First-principles data

hybrid DFT (HSE06) predicts that Y3Si2O8Cl (space group No. 62) has a theoretical smallest direct gap of 6.47 eV.
HSEsol predicts that Cs2PdI2Br4 (space group No. 65) has a theoretical smallest direct gap of 1.03 eV, a theoretical energy gap including spin-orbit interaction of 0.89 eV, a mass density of 4.81 g/cm³ and an energy above the lowest-energy combination of other phases of 32 meV/atom.
hybrid DFT (HSE06) predicts that nowackiite (Cu6Zn3As4S12) has a theoretical smallest direct gap of 1.79 eV.
hybrid DFT (HSE06) gives AgGaAl2O5 (space group No. 156) a theoretical smallest direct gap of 4.41 eV, a mass density of 5.55 g/cm³ and an energy above the lowest-energy combination of other phases of 55 meV/atom.
r2SCAN+rVV10 gives CrVAsBr2 (space group No. 164) a theoretical smallest direct gap of 0.75 eV.
r2SCAN+U gives Fe3Ga3O8 (space group No. 12) a theoretical smallest direct gap of 0.69 eV.
hybrid DFT (HSE06) predicts that CsNbF6 (cesium hexafluoroniobate) (space group No. 194) has a theoretical smallest direct gap of 7.88 eV, a mass density of 2.35 g/cm³ and an energy above the lowest-energy combination of other phases of 5 meV/atom.
hybrid DFT (HSE06) gives RbAl(SeO4)2 (space group No. 12) a theoretical smallest direct gap of 5.99 eV.